Computed values

Sr2SnS4 (space group Ama2), (100) surface, ending in half a plane of Sr over S
functional: r2SCAN+rVV10
energy of filled surface states above the top of the valence band: 0.31 eV
isotropic part of the surface stress tensor (positive for tension): 0.0 N/m

CdS (213̄0) (space group P6₃mc, #186), outermost layer CdS, subsurface CdS
functional: r2SCAN+rVV10
energy of filled surface states above the top of the valence band: 1.04 eV
isotropic part of the surface stress tensor (positive for tension): 0.1 N/m